Simulation summary

## SmAg2Zn [C2/c]
GGA-PBEsol results
formation energy per atom: -0.23 eV per atom

## tetragonal Al4LuNb2 [#139], +3% biaxial strain in the (001) plane
GGA-PBEsol results
cell volume per atom: 18.5 Å³ per atom

## D023 MnPd3 [I4/mmm]
GGA-PBEsol results
remark: not the ground state
formation energy per atom: -0.16 eV per atom

## orthorhombic tantala (Ta2O5) [#62]
BEEF-vdW results
calculated VBM–CBM gap: 2.83 eV
experimental value: Ta2O5 (phase not stated): band gap = 4.0 eV (approximate)